Calculated properties

CaLaPd₅P₂ in #123, Y_La, 1 of 4 replaced by r²SCAN -> ΔE_sub 0.13 eV
Cu2GeSeTe2 in Cm, Mg substituting for Cu, 1 in 12 by GGA-PBEsol -> DOS within ~0.4 eV of EF 0.332 states/eV per atom
elpasolite Rb₂NaCuF₆ by GGA-PBEsol -> largest on-site spin moment 1.091 μB
monoclinic AlNbO4 in C2/m, Ta substituting for Nb, 1 in 6 by GGA-PBEsol -> ΔE_sub -0.45 eV
Ga7PAs6 in Cm, neutral Ga vacancy (site 6 of 7), 42-atom cell by SOGGA (remark: doubtful: the cells may be in different spin or electronic states, so their differences needn't come from the stated change) -> calculated maximum gap around the Fermi energy 0.498 eV
PbO₂(010) surface in #58, 12.5 Å slab by LDA -> ionization energy 8.09 eV
La8Ru3Pt2 in P-1, neutral La-on-Ru antisite (7-fold site), 26-atom cell, from the pure elements by r²SCAN -> ΔEf 0.76 eV
pyrite-type GeN₂, P_N, 1 of 16 replaced by LDA (remark: doubtful: it includes the strain energy of another functional's geometry) -> ΔE_sub 3.04 eV
Mg₂Sn₂PAs₃ in #5, Ga_Sn, 1 of 8 replaced by HSE -> calculated maximum gap around the Fermi energy 1.450 eV, calculated HOMO-LUMO energy gap ΔEHL 0.000 eV
TaCu2Al in P4mm, neutral Al-on-Ta antisite, 32-atom cell, from the pure elements by HSE (remark: doubtful: it includes the strain energy of another functional's geometry) -> ΔEf 0.04 eV
Nb₂Ir₂In in #127 by LDA (remark: doubtful: it includes the strain energy of another functional's geometry) -> enthalpy of formation -0.40 eV atom⁻¹
Ag₂AuVS₄ in #121, Va_Au×, 32-atom simulation cell, with respect to the elemental phases by GGA-PBEsol -> ΔEf 0.16 eV
HfVTa₄Si₄ in #83 by vdW-DF-C09 (remark: doubtful: it includes the strain energy of another functional's geometry) -> VTa₂Si₂–HfTa₂Si₂ mixing energy (P4/mbm endmembers as reference) 21.76 meV/atom
Sc4AsSbBi2 in P2/m by HSE -> DOS within ~0.4 eV of EF 0.142 states/eV per atom
Ba₂SrTi₃O₉ in #8, Ca_Ba, 1 of 4 replaced by optB88-vdW (remark: doubtful: it includes the strain energy of another functional's geometry) -> ΔE_sub 0.29 eV
AgIBr₂(100) surface in #12, 7.4 Å slab by LDA (VWN) (remark: doubtful: it includes the strain energy of another functional's geometry) -> γ_surf 0.15 J/m2